crystal & symmetry & theory & result \\
\hline
Tl2AgBa3 & Cmmm & r2SCAN meta-GGA & occupation n_6p per Tl atom 2.6; centroid of the occupied Tl 6p PDOS (EF = 0) -1.02 eV \\
SnPdRhLaSb & P4/nmm & r2SCAN meta-GGA & occupation n_5s per Sb atom 1.5; centroid of the occupied Sb 5s PDOS (EF = 0) -10.28 eV; occupation n_5p per Sb atom 3.3; centroid of the occupied Sb 5p PDOS (EF = 0) -3.80 eV \\
Y5La11O24 & C2 & r2SCAN meta-GGA & occupation n_2p per O atom 4.8; oxygen 2p band centre (filled states only, valence band top at zero) -1.31 eV \\
BaAl2GeO6 & C2/c & r2SCAN meta-GGA & occupation n_5p per Ba atom 5.9; barium 5p band centre (filled states only, valence band top at zero) -10.11 eV; occupation n_3p per Al atom 0.7; aluminum 3p band centre (filled states only, valence band top at zero) -2.95 eV; occupation n_4s per Ge atom 0.5; germanium 4s band centre (filled states only, valence band top at zero) -6.98 eV \\
Sm2Si2O7 & P21/c & r2SCAN meta-GGA & occupation n_5d per Sm atom 1.1; samarium 5d band centre (filled states only, valence band top at zero) -2.91 eV; occupation n_3p per Si atom 0.9; silicon 3p band centre (filled states only, valence band top at zero) -4.13 eV; occupation n_2p per O atom 5.0; oxygen 2p band centre (filled states only, valence band top at zero) -2.45 eV \\
TiNa8As4 & Fd-3m & r2SCAN meta-GGA & occupation n_3d per Ti atom 2.8; titanium 3d band centre (filled states only, valence band top at zero) -1.36 eV; occupation n_4s per As atom 1.7; arsenic 4s band centre (filled states only, valence band top at zero) -9.37 eV; occupation n_4p per As atom 4.5; arsenic 4p band centre (filled states only, valence band top at zero) -1.25 eV \\
Sc6GeS3 & P21/m & r2SCAN meta-GGA & occupation n_3p per S atom 4.7; centroid of the occupied S 3p PDOS (EF = 0) -5.36 eV \\
NiSrBN & P4/nmm & r2SCAN meta-GGA & occupation n_3d per Ni atom 8.9; centroid of the occupied Ni 3d PDOS (EF = 0) -2.26 eV; occupation n_2p per B atom 2.2; centroid of the occupied B 2p PDOS (EF = 0) -4.83 eV; occupation n_2p per N atom 4.4; centroid of the occupied N 2p PDOS (EF = 0) -4.01 eV \\
BiIn3Se & P21/m & r²SCAN+rVV10 & occupation n_5s per In atom 1.3; centroid of the occupied In 5s PDOS (EF = 0) -4.96 eV; occupation n_5p per In atom 1.6; occupation n_6s per Bi atom 1.7; centroid of the occupied Bi 6s PDOS (EF = 0) -10.86 eV; occupation n_6p per Bi atom 3.2 \\
TlCeCu2Cl8 & Cmmm & r²SCAN+U & occupation n_6s per Tl atom 2.0; thallium 6s band centre (filled states only, valence band top at zero) -3.60 eV; occupation n_6p per Tl atom 0.7; occupation n_5d per Ce atom 1.9; occupation n_4f per Ce atom 0.9; cerium 4f band centre (filled states only, valence band top at zero) -1.30 eV \\
HfTi2Ni2Pd2As4 & Pm & r2SCAN meta-GGA & occupation n_5d per Hf atom 3.2; centroid of the occupied Hf 5d PDOS (EF = 0) -3.34 eV; occupation n_3d per Ti atom 2.9; centroid of the occupied Ti 3d PDOS (EF = 0) -2.28 eV; occupation n_3d per Ni atom 8.9; centroid of the occupied Ni 3d PDOS (EF = 0) -2.15 eV \\
LaBiO3 & P21/c & r2SCAN meta-GGA & occupation n_6p per Bi atom 1.4; bismuth 6p band centre (filled states only, valence band top at zero) -3.70 eV; occupation n_2p per O atom 4.9; oxygen 2p band centre (filled states only, valence band top at zero) -2.26 eV \\
La2Co4Ge3P & P4mm & r2SCAN meta-GGA & occupation n_4s per Ge atom 1.4; centroid of the occupied Ge 4s PDOS (EF = 0) -9.07 eV; occupation n_4p per Ge atom 3.0; centroid of the occupied Ge 4p PDOS (EF = 0) -3.23 eV; occupation n_3p per P atom 3.7; centroid of the occupied P 3p PDOS (EF = 0) -4.34 eV \\
PtPdHf2 & Pmn21 & r2SCAN meta-GGA & occupation n_5d per Hf atom 2.9; centroid of the occupied Hf 5d PDOS (EF = 0) -2.78 eV; occupation n_4d per Pd atom 9.1; centroid of the occupied Pd 4d PDOS (EF = 0) -4.09 eV; occupation n_5d per Pt atom 8.8; centroid of the occupied Pt 5d PDOS (EF = 0) -4.33 eV \\
ZnAuAgBa & R3m & r2SCAN meta-GGA & occupation n_5p per Ba atom 6.0; centroid of the occupied Ba 5p PDOS (EF = 0) -14.24 eV; occupation n_4d per Ag atom 9.9; centroid of the occupied Ag 4d PDOS (EF = 0) -5.19 eV; occupation n_5d per Au atom 9.8; centroid of the occupied Au 5d PDOS (EF = 0) -4.81 eV \\
Th2Cu3K3S7 & Cmcm & r2SCAN meta-GGA & occupation n_3p per K atom 6.0; potassium 3p band centre (filled states only, valence band top at zero) -14.14 eV; occupation n_3d per Cu atom 9.7; copper 3d band centre (filled states only, valence band top at zero) -1.88 eV; occupation n_6d per Th atom 2.3; occupation n_5f per Th atom 0.7 \\
Cu3LaLi4F12 & Im-3 & r²SCAN+U & occupation n_2p per F atom 5.7; centroid of the occupied F 2p PDOS (EF = 0) -5.77 eV \\
La6N5F & C2/m & r2SCAN meta-GGA & occupation n_2p per F atom 5.5; centroid of the occupied F 2p PDOS (EF = 0) -8.09 eV \\
Cr2RhIr & Pmm2 & r2SCAN meta-GGA & occupation n_3d per Cr atom 5.0; centroid of the occupied Cr 3d PDOS (EF = 0) -2.31 eV; occupation n_4d per Rh atom 8.3; centroid of the occupied Rh 4d PDOS (EF = 0) -3.12 eV; occupation n_5d per Ir atom 7.9; centroid of the occupied Ir 5d PDOS (EF = 0) -3.46 eV \\
Rb2SnO2 & P-1 & r2SCAN meta-GGA & occupation n_4p per Rb atom 5.9; rubidium 4p band centre (filled states only, valence band top at zero) -11.22 eV; occupation n_5s per Sn atom 1.3; tin 5s band centre (filled states only, valence band top at zero) -5.09 eV; occupation n_5p per Sn atom 1.5; tin 5p band centre (filled states only, valence band top at zero) -2.58 eV \\
Bi2BaF11 & Ibam & r2SCAN meta-GGA & occupation n_2p per F atom 5.6; centroid of the occupied F 2p PDOS (EF = 0) -3.45 eV \\
Pt3YSb & I4mm & r2SCAN meta-GGA & occupation n_4d per Y atom 2.0; centroid of the occupied Y 4d PDOS (EF = 0) -3.28 eV; occupation n_5d per Pt atom 9.0; centroid of the occupied Pt 5d PDOS (EF = 0) -3.67 eV; occupation n_5s per Sb atom 1.6; centroid of the occupied Sb 5s PDOS (EF = 0) -10.67 eV \\
Sc3PdAu2 & P4/mmm & r2SCAN meta-GGA & occupation n_3d per Sc atom 1.8; centroid of the occupied Sc 3d PDOS (EF = 0) -2.42 eV; occupation n_4d per Pd atom 9.3; centroid of the occupied Pd 4d PDOS (EF = 0) -3.62 eV; occupation n_5d per Au atom 9.6; centroid of the occupied Au 5d PDOS (EF = 0) -5.25 eV \\
KNaLaBiO5 & P4/nmm & r2SCAN meta-GGA & occupation n_6s per Bi atom 1.0; bismuth 6s band centre (filled states only, valence band top at zero) -7.96 eV; occupation n_6p per Bi atom 1.2; bismuth 6p band centre (filled states only, valence band top at zero) -3.18 eV; occupation n_2p per O atom 5.0; oxygen 2p band centre (filled states only, valence band top at zero) -1.22 eV \\
Mn3LaGe2 & P63/mmc & r2SCAN meta-GGA & occupation n_4s per Ge atom 1.5; centroid of the occupied Ge 4s PDOS (EF = 0) -8.92 eV; occupation n_4p per Ge atom 3.4; centroid of the occupied Ge 4p PDOS (EF = 0) -2.86 eV \\
Be4K10O9 & P-1 & r2SCAN meta-GGA & occupation n_3p per K atom 5.9; potassium 3p band centre (filled states only, valence band top at zero) -13.08 eV; occupation n_2p per O atom 5.2; oxygen 2p band centre (filled states only, valence band top at zero) -1.37 eV \\
W2AlSi & P4mm & r2SCAN meta-GGA & occupation n_5d per W atom 5.1; centroid of the occupied W 5d PDOS (EF = 0) -2.71 eV; occupation n_3p per Al atom 2.2; centroid of the occupied Al 3p PDOS (EF = 0) -4.23 eV; occupation n_3p per Si atom 2.8; centroid of the occupied Si 3p PDOS (EF = 0) -4.32 eV \\
NbNaTe2 & P63/mmc & r²SCAN+rVV10 & occupation n_4d per Nb atom 4.4; niobium 4d band centre (filled states only, valence band top at zero) -2.38 eV; occupation n_5s per Te atom 1.7; tellurium 5s band centre (filled states only, valence band top at zero) -11.86 eV; occupation n_5p per Te atom 4.5; tellurium 5p band centre (filled states only, valence band top at zero) -3.51 eV \\
CuFeHfSc & P4mm & r2SCAN meta-GGA & occupation n_3d per Cu atom 9.7; centroid of the occupied Cu 3d PDOS (EF = 0) -3.46 eV \\
Zn3Cu4 & I4/mmm & r2SCAN meta-GGA & occupation n_3d per Cu atom 9.8; centroid of the occupied Cu 3d PDOS (EF = 0) -3.23 eV; occupation n_3d per Zn atom 10; centroid of the occupied Zn 3d PDOS (EF = 0) -7.78 eV \\
Bi3Sn3Ti10 & P-62m & r2SCAN meta-GGA & occupation n_6s per Bi atom 1.6; centroid of the occupied Bi 6s PDOS (EF = 0) -12.14 eV; occupation n_6p per Bi atom 3.7; centroid of the occupied Bi 6p PDOS (EF = 0) -3.83 eV \\
In8ZnCa2 & P4/mmm & r2SCAN meta-GGA & occupation n_3d per Zn atom 9.9; centroid of the occupied Zn 3d PDOS (EF = 0) -7.90 eV; occupation n_5s per In atom 1.3; centroid of the occupied In 5s PDOS (EF = 0) -5.18 eV; occupation n_5p per In atom 2.2; centroid of the occupied In 5p PDOS (EF = 0) -2.97 eV \\